{"formula": "NiAl", "sg": "Pm-3m", "case": "randomly placed Hf atoms on Al sites, 11.8 per 100 lattice sites, or 24% of the Al sites", "xc": "r2SCAN on PBEsol geometries", "remark": "not fully relaxed", "rough proportion of the projected density of states (PDOS) at the Fermi energy due to nickel [%]": 79, "rough proportion of the projected density of states (PDOS) at the Fermi energy due to aluminum [%]": 5, "rough proportion of the projected density of states (PDOS) at the Fermi energy due to hafnium [%]": 16}
{"formula": "orthorhombic titanium silicide (TiSi2)", "sg": "Fddd", "case": "randomly distributed Zr_Ti substitutional defects, 74% of Ti sites, equivalent to 24.8 per 100 total lattice sites", "xc": "r2SCAN on PBEsol geometries", "rough proportion of the projected density of states (PDOS) at the Fermi energy due to titanium [%]": 27, "rough proportion of the projected density of states (PDOS) at the Fermi energy due to silicon [%]": 25, "rough proportion of the projected density of states (PDOS) at the Fermi energy due to zirconium [%]": 48}
{"formula": "cubic W", "sg": "Im-3m", "case": "randomly distributed Mo_W substitutional defects, c = 12.0/100 per lattice site", "xc": "r2SCAN on PBEsol geometries", "rough proportion of the projected density of states (PDOS) at the Fermi energy due to tungsten [%]": 86, "rough proportion of the projected density of states (PDOS) at the Fermi energy due to molybdenum [%]": 14}
{"formula": "orthorhombic nickel silicide (NiSi)", "sg": "Pnma", "case": "randomly distributed Mg_Si substitutional defects, 6% of Si sites, equivalent to 3.1 per 100 total lattice sites", "xc": "r2SCAN on PBEsol geometries", "rough proportion of the projected density of states (PDOS) at the Fermi energy due to nickel [%]": 82, "rough proportion of the projected density of states (PDOS) at the Fermi energy due to silicon [%]": 18, "rough proportion of the projected density of states (PDOS) at the Fermi energy due to magnesium [%]": 0.0}
{"formula": "CoSi2", "sg": "Fm-3m", "case": "randomly placed interstitial C atoms, 2.9 per 100 lattice sites, begun near sites of Co, with those atoms pushed between the sites instead", "xc": "r2SCAN on PBEsol geometries", "rough proportion of the projected density of states (PDOS) at the Fermi energy due to cobalt [%]": 77, "rough proportion of the projected density of states (PDOS) at the Fermi energy due to silicon [%]": 21, "rough proportion of the projected density of states (PDOS) at the Fermi energy due to carbon [%]": 2}
{"formula": "Al", "sg": "Fm-3m", "case": "randomly placed Nb atoms on Al sites, 5.8 per 100 lattice sites", "xc": "r2SCAN on PBEsol geometries", "rough proportion of the projected density of states (PDOS) at the Fermi energy due to aluminum [%]": 58, "rough proportion of the projected density of states (PDOS) at the Fermi energy due to niobium [%]": 42}
{"formula": "cubic Ta", "sg": "Im-3m", "case": "randomly distributed Ru_Ta substitutional defects, c = 12.0/100 per lattice site", "xc": "r2SCAN on PBEsol geometries", "rough proportion of the projected density of states (PDOS) at the Fermi energy due to tantalum [%]": 93, "rough proportion of the projected density of states (PDOS) at the Fermi energy due to ruthenium [%]": 7}
{"formula": "cubic Rh", "sg": "Fm-3m", "case": "randomly distributed W_Rh substitutional defects, c = 12.0/100 per lattice site", "xc": "r2SCAN on PBEsol geometries", "rough proportion of the projected density of states (PDOS) at the Fermi energy due to rhodium [%]": 93, "rough proportion of the projected density of states (PDOS) at the Fermi energy due to tungsten [%]": 7}
{"formula": "Mo", "sg": "Im-3m", "case": "randomly placed S atoms on Mo sites, 6.0 per 100 lattice sites", "xc": "r2SCAN on PBEsol geometries", "rough proportion of the projected density of states (PDOS) at the Fermi energy due to molybdenum [%]": 98, "rough proportion of the projected density of states (PDOS) at the Fermi energy due to sulfur [%]": 2}
{"formula": "cubic Ir", "sg": "Fm-3m", "case": "randomly distributed S_Ir substitutional defects, c = 12.0/100 per lattice site", "xc": "r2SCAN on PBEsol geometries", "remark": "many defects may have changed form on relaxing; not fully relaxed", "rough proportion of the projected density of states (PDOS) at the Fermi energy due to iridium [%]": 98, "rough proportion of the projected density of states (PDOS) at the Fermi energy due to sulfur [%]": 2}
{"formula": "VSi2", "sg": "P6222", "case": "randomly placed interstitial O atoms, 12.2 per 100 lattice sites, begun with parallel moments", "xc": "PBEsol", "remark": "the interstitials may not be on their most stable site", "rough proportion of the projected density of states (PDOS) at the Fermi energy due to vanadium [%]": 89, "rough proportion of the projected density of states (PDOS) at the Fermi energy due to silicon [%]": 8, "rough proportion of the projected density of states (PDOS) at the Fermi energy due to oxygen [%]": 3}
{"formula": "Cu", "sg": "Fm-3m", "case": "randomly placed Ga atoms on Cu sites, 2.9 per 100 lattice sites", "xc": "r2SCAN on PBEsol geometries", "rough proportion of the projected density of states (PDOS) at the Fermi energy due to copper [%]": 97, "rough proportion of the projected density of states (PDOS) at the Fermi energy due to gallium [%]": 3}